DFT results

## Sb$_{2}$SeS$_{2}$ (Pnma, #62)
MACE-MPA-0+D3(BJ) (machine-learned potential) results
Voigt–Reuss–Hill shear modulus: 13.86 GPa
E$_{Hill}$: 35.98 GPa
highest Γ-point phonon frequency of the simulation cell: 300.5 cm-1
enthalpy of mixing ΔH$_{mix}$ from the Pnma end members Sb$_{2}$Se$_{3}$ and Sb$_{2}$S$_{3}$: 2.973 meV per atom
Poisson's ratio (Voigt–Reuss–Hill average): 0.298